DFT results

GaSi3C3N in Pm by r²SCAN → stiffness matrix element C46 -0.9 GPa
Ba4Se3S in Cmmm by r2SCAN+rVV10 → stiffness matrix element C11 72.6 GPa, stiffness matrix element C12 14.2 GPa, stiffness matrix element C13 39.3 GPa, stiffness matrix element C22 97.7 GPa, stiffness matrix element C23 14.4 GPa, stiffness matrix element C33 72.5 GPa
La4SnAs2Se in P2/m by r2SCAN+rVV10 → stiffness matrix element C11 113 GPa, stiffness matrix element C12 36.0 GPa, stiffness matrix element C13 45.8 GPa, stiffness matrix element C22 105 GPa, stiffness matrix element C23 51.3 GPa, stiffness matrix element C33 98.5 GPa
TlIn5Se7 in P21/m by r2SCAN+rVV10 → stiffness matrix element C46 0.7 GPa
ErCo(CN)6 in P63/mmc by r²SCAN → stiffness matrix element C11 64.6 GPa, stiffness matrix element C12 49.6 GPa, stiffness matrix element C13 57.6 GPa, stiffness matrix element C33 82.3 GPa, stiffness matrix element C44 43.4 GPa
Pd4AuIn in C2/m by r²SCAN → stiffness matrix element C46 -5.1 GPa
Co5IrAl6 in Cmmm by r²SCAN → stiffness matrix element C44 154 GPa, stiffness matrix element C55 154 GPa, stiffness matrix element C66 117 GPa
La6FeGe2S14 in P3 by r²SCAN → stiffness matrix element C15 1.0 GPa
ZrNb2B6 in P6/mmm by r²SCAN → stiffness matrix element C11 597 GPa, stiffness matrix element C12 96.4 GPa, stiffness matrix element C13 172 GPa, stiffness matrix element C33 427 GPa, stiffness matrix element C44 239 GPa
TiAuAl in P63/mmc by r²SCAN → stiffness matrix element C11 251 GPa, stiffness matrix element C12 113 GPa, stiffness matrix element C13 84.3 GPa, stiffness matrix element C33 190 GPa, stiffness matrix element C44 55.2 GPa
CuIn2AsTe2 in I-4m2 by r2SCAN+rVV10 → stiffness matrix element C11 92.0 GPa, stiffness matrix element C12 26.8 GPa, stiffness matrix element C13 44.7 GPa, stiffness matrix element C33 75.4 GPa, stiffness matrix element C44 32.1 GPa, stiffness matrix element C66 14.7 GPa
C14H12O8S4 in P-1 by r2SCAN+rVV10 → stiffness matrix element C24 -1.5 GPa, stiffness matrix element C25 -3.3 GPa, stiffness matrix element C26 2.9 GPa, stiffness matrix element C34 -5.0 GPa, stiffness matrix element C35 -1.5 GPa, stiffness matrix element C36 2.2 GPa
Mo2Mn3Si in R-3m by r²SCAN → stiffness matrix element C11 324 GPa, stiffness matrix element C12 89.4 GPa, stiffness matrix element C13 82.8 GPa, stiffness matrix element C33 383 GPa, stiffness matrix element C44 128 GPa, stiffness matrix element C14 4.8 GPa
C8H18N2S in P-1 by r2SCAN+rVV10 → stiffness matrix element C24 -1.7 GPa, stiffness matrix element C25 0.3 GPa, stiffness matrix element C26 -2.2 GPa, stiffness matrix element C34 0.7 GPa, stiffness matrix element C35 -0.3 GPa, stiffness matrix element C36 0.3 GPa
SrCrF5 in P212121 by r2SCAN+U → stiffness matrix element C44 18.4 GPa, stiffness matrix element C55 36.8 GPa, stiffness matrix element C66 26.4 GPa
NbW4Ir5 in P4/mmm by r²SCAN → stiffness matrix element C11 684 GPa, stiffness matrix element C12 108 GPa, stiffness matrix element C13 221 GPa, stiffness matrix element C33 594 GPa, stiffness matrix element C44 215 GPa, stiffness matrix element C66 95.9 GPa